First-principles data

| Crystal | Symmetry | System | Method | Average volume per atom [Å^3/atom] |
|---|---|---|---|---|
| HfNb2Si3Ge3 | C2 | - | DFT (r2SCAN) | 15.8 |
| Ta3B2 | P4/mbm | - | hybrid DFT (HSE06) | 12.6 |
| Zr3Al2 | P4/mbm | pressurized to 10 GPa | MACE-MPA-0 (machine-learned potential) | 18.8 |
| Ag3SiTe4 | Pmn21 | - | DFT-PBEsol | 29.3 |
| Na2MnF6 | P-31m | spins alternating (0001) planes | r²SCAN+rVV10 | 12.0 |
| PbZnTe2 | P4/mmm | - | DFT (r2SCAN) | 29.6 |
| Sc2AuAl | P4/mmm | - | DFT-PBEsol | 19.1 |
| In2GaBAs4 | I-42m | - | PET-OMAD-S (machine-learned potential) | 22.6 |
| SrZn2Au2Al2 | R-3m | - | DFT (r2SCAN) | 20.6 |
| CrTi5MoN7 | R3m | - | PET-OMat-S (machine-learned potential) | 9.6 |
| Pt2Si3 | P-4c2 | - | DFT-PBEsol | 15.3 |
| Ca2Ag | I4/mcm | - | DFT (r2SCAN) | 31.2 |